TASK on r2SCAN geometries predicts that substitutionally Nb-doped MgZnO₂ (Pmc21), Nb_Mg on 3.12% of the Mg sites, 6.6×10²⁰ cm⁻³ (ordered-alloy model without spin-orbit coupling, periodic arrangement of neutral dopant atoms, undoped bulk r2SCAN cell dimensions) (remark: not checked against measurements) has a theoretical band center of the majority-spin Nb d states within the gap relative to E_VBM of 3.20 eV, a theoretical bottom of the majority-spin Nb d level in the gap, above the valence band edge of 3.19 eV, a theoretical top of the majority-spin Nb d level in the gap above the valence band edge of 3.21 eV, a filling of the majority-spin Nb d level in the gap of 100 % and a Nb-projected weight of the spin-majority Nb d gap state of 80 %.